DFT results

Q: What does r²SCAN molecular dynamics give for one impact of a neutral 50 eV Ar atom on clean Si₀.₅Ge₀.₅(100) p(2x2) slab with tilted dimers (polar angle 55° from the surface normal, flight line 1.65 Å from Ge at the top and 1.99 Å from Ge 1.5 Å down from the top, slab temperature 0 K, depth = distance below the highest host atom, negative if above) (remark: one trajectory, not a mean)?
A: The E_kin,slab(t = 26.7 fs) is 1.68 eV, the E_kin,slab(t = 31.1 fs) is 2.01 eV, the E_kin,slab(t = 42.9 fs) is 3.53 eV, the E_kin,slab(t = 50.1 fs) is 8.47 eV, the E_kin,slab(t = 75.9 fs) is 8.50 eV and the E_kin,slab(t = 96.2 fs) is 8.04 eV.